Calculated properties

RPBE on r²SCAN geometries run on molybdenum monocarbide [P-6m2], vacancy-mediated Ni diffusion, substitutional on the Mo site, paired with a Mo vacancy, chemical potentials limited by the elemental phases or spontaneous vacancy formation, competing compounds neglected (remark: the same calculation in r2SCAN missed its lab check; diffusion in real samples may be far faster) finished: activation energy of diffusion with equilibrium vacancies, Mo-rich = 7.88 eV, activation energy of diffusion with equilibrium vacancies, C-rich = 7.51 eV
PBEsol on r²SCAN geometries run on TaN [P-62m], Cu migration by the vacancy mechanism, on Ta's site, paired with a vacancy of Ta, rich limits set by the pure elements or spontaneous vacancies, ignoring other compounds (remark: the same calculation in r2SCAN missed its lab check; may not be converged with the cell's size; diffusion in real samples may be far faster) finished: activation energy of diffusion with equilibrium vacancies, Ta-rich = 6.94 eV, activation energy of diffusion with equilibrium vacancies, N-rich = 4.25 eV
optB86b-vdW on r²SCAN geometries run on hafnium monocarbide [Fm-3m], vacancy-mediated Ta diffusion, substitutional on the Hf site, paired with a Hf vacancy, chemical potentials limited by the elemental phases or spontaneous vacancy formation, competing compounds neglected (remark: the same calculation in r2SCAN missed its lab check; diffusion in real samples may be far faster) finished: activation energy of diffusion with equilibrium vacancies, Hf-rich = 14.50 eV, activation energy of diffusion with equilibrium vacancies, C-rich = 13.08 eV
r²SCAN run on vanadium mononitride [P-6m2], vacancy-mediated Bi diffusion, substitutional on the V site, paired with a V vacancy, chemical potentials limited by the elemental phases or spontaneous vacancy formation, competing compounds neglected (remark: this method missed its lab check; a structure wasn't relaxed in its final electronic state; diffusion in real samples may be far faster) finished: activation energy of diffusion with equilibrium vacancies, V-rich = 6.52 eV, activation energy of diffusion with equilibrium vacancies, N-rich = 3.81 eV
optB86b-vdW on r²SCAN geometries run on Ni2Al3 [P-3m1], vacancy-mediated Fe diffusion, substitutional on the Ni site, paired with a Ni vacancy, chemical potentials limited by the elemental phases or spontaneous vacancy formation, competing compounds neglected (remark: the same calculation in r2SCAN missed its lab check; the whole cell distorts, so it may depend on the cell's size; diffusion in real samples may be far faster) finished: activation energy of diffusion with equilibrium vacancies, Ni-rich = 4.57 eV, activation energy of diffusion with equilibrium vacancies, Al-rich = 3.02 eV
RPBE on r²SCAN geometries run on Nb [Im-3m], Cd migration by the vacancy mechanism, on Nb's site, paired with a vacancy of Nb (remark: the same calculation in r2SCAN missed its lab check on differences between solutes) finished: activation energy for diffusion including vacancy formation, thermal equilibrium vacancies = 3.04 eV, activation energy of diffusion at a fixed vacancy concentration = 0.42 eV
RPBE on r²SCAN geometries run on molybdenum mononitride [Pnma], vacancy-mediated Mg diffusion, on the Mo site, paired with a V_Mo, axes b < c < a, rich limits from the pure elements or spontaneous vacancy formation, competing phases ignored (remark: the same calculation in r2SCAN missed its lab check; the perfect host can distort, which makes this less sure; a structure wasn't relaxed in its final electronic state; diffusion in real samples may be far faster) finished: activation energy of diffusion with equilibrium vacancies, Mo-rich = 3.04 eV, activation energy of diffusion with equilibrium vacancies, N-rich = 2.60 eV
r²SCAN run on Ti2CN [I41/amd], vacancy-mediated Ir diffusion, ordered compound, not a random alloy, X_Ti–V_Ti pair (X = migrating atom) (remark: this method missed its lab check; diffusion in real samples may be far faster) finished: activation energy of diffusion with equilibrium vacancies, referenced to bulk Ti = 9.39 eV
r²SCAN run on ruthenium monosilicide [Pm-3m], vacancy-mediated Ca diffusion, substitutional on the Si site, paired with a Si vacancy, chemical potentials limited by the elemental phases or spontaneous vacancy formation, competing compounds neglected (remark: this method missed its lab check; may not be converged with the cell's size; diffusion in real samples may be far faster) finished: activation energy of diffusion with equilibrium vacancies, Ru-rich = 2.70 eV, activation energy of diffusion with equilibrium vacancies, Si-rich = 2.97 eV
PBEsol on r²SCAN geometries run on Nb4N3 [I4/mmm], vacancy-mediated In diffusion, substitutional on the Nb site, paired with a Nb vacancy, chemical potentials limited by the elemental phases or spontaneous vacancy formation, competing compounds neglected (remark: the same calculation in r2SCAN missed its lab check; diffusion in real samples may be far faster) finished: activation energy of diffusion with equilibrium vacancies, Nb-rich = 5.41 eV, activation energy of diffusion with equilibrium vacancies, N-rich = 3.37 eV
RPBE on r²SCAN geometries run on purple gold [Fm-3m], vacancy-mediated Y diffusion, substitutional on the Al site, paired with an Al vacancy, chemical potentials limited by the elemental phases or spontaneous vacancy formation, competing compounds neglected (remark: the same calculation in r2SCAN missed its lab check; may not be converged with the cell's size; diffusion in real samples may be far faster) finished: activation energy of diffusion with equilibrium vacancies, Au-rich = 1.23 eV, activation energy of diffusion with equilibrium vacancies, Al-rich = 1.86 eV
r²SCAN run on tungsten disilicide [I4/mmm], vacancy-mediated Nb diffusion, substitutional on the W site, paired with a W vacancy, chemical potentials limited by the elemental phases or spontaneous vacancy formation, competing compounds neglected (remark: this method missed its lab check; may not be converged with the cell's size; a structure wasn't relaxed in its final electronic state; an upper bound; diffusion in real samples may be far faster) finished: activation energy of diffusion with equilibrium vacancies, W-rich = 10.32 eV, activation energy of diffusion with equilibrium vacancies, Si-rich = 9.39 eV
RPBE on r²SCAN geometries run on hafnium mononitride [Fm-3m], vacancy-mediated Be diffusion, substitutional on the N site, paired with a N vacancy, chemical potentials limited by the elemental phases or spontaneous vacancy formation, competing compounds neglected (remark: the same calculation in r2SCAN missed its lab check; diffusion in real samples may be far faster) finished: activation energy of diffusion with equilibrium vacancies, Hf-rich = 3.63 eV, activation energy of diffusion with equilibrium vacancies, N-rich = 4.40 eV
optB86b-vdW on r²SCAN geometries run on rhodium aluminide [Pm-3m], vacancy-mediated Y diffusion, substitutional on the Al site, paired with an Al vacancy, chemical potentials limited by the elemental phases or spontaneous vacancy formation, competing compounds neglected (remark: the same calculation in r2SCAN missed its lab check; an upper bound; diffusion in real samples may be far faster) finished: activation energy of diffusion with equilibrium vacancies, Rh-rich = 1.74 eV, activation energy of diffusion with equilibrium vacancies, Al-rich = 3.47 eV
optB86b-vdW on r²SCAN geometries run on zirconium disilicide [Cmcm], vacancy-mediated Fe diffusion, substitutional on the Zr site, bound to V_Zr, lattice parameters c < a < b, chemical-potential bounds set by elemental phases or spontaneous vacancies, no competing compounds (remark: the same calculation in r2SCAN missed its lab check; may not be converged with the cell's size; diffusion in real samples may be far faster) finished: activation energy of diffusion with equilibrium vacancies, Zr-rich = 6.24 eV, activation energy of diffusion with equilibrium vacancies, Si-rich = 4.23 eV
r²SCAN run on Ru2Al3 [I4/mmm], vacancy-mediated Au diffusion, substitutional on the Ru site, paired with a Ru vacancy, chemical potentials limited by the elemental phases or spontaneous vacancy formation, competing compounds neglected (remark: this method missed its lab check; an upper bound; diffusion in real samples may be far faster) finished: activation energy of diffusion with equilibrium vacancies, Ru-rich = 5.81 eV, activation energy of diffusion with equilibrium vacancies, Al-rich = 3.90 eV
RPBE on r²SCAN geometries run on vanadium aluminum carbide [P63/mmc], vacancy-mediated W diffusion, substitutional on the Al site, paired with V_Al (remark: the same calculation in r2SCAN missed its lab check; diffusion in real samples may be far faster) finished: activation energy of diffusion with equilibrium vacancies, referenced to bulk Al = 4.02 eV
PBEsol on r²SCAN geometries run on niobium trialuminide [I4/mmm], vacancy-mediated vanadium diffusion, substitutional on the Al site, paired with an Al vacancy, chemical potentials limited by the elemental phases or spontaneous vacancy formation, competing compounds neglected (remark: the same calculation in r2SCAN missed its lab check; an upper bound; diffusion in real samples may be far faster) finished: activation energy of diffusion with equilibrium vacancies, Nb-rich = 2.58 eV, activation energy of diffusion with equilibrium vacancies, Al-rich = 3.14 eV
r²SCAN run on nickel disilicide [Fm-3m], vacancy-mediated Cu diffusion, substitutional on the Ni site, paired with a Ni vacancy, chemical potentials limited by the elemental phases or spontaneous vacancy formation, competing compounds neglected (remark: this method missed its lab check; an upper bound; diffusion in real samples may be far faster) finished: activation energy of diffusion with equilibrium vacancies, Ni-rich = 5.08 eV, activation energy of diffusion with equilibrium vacancies, Si-rich = 4.74 eV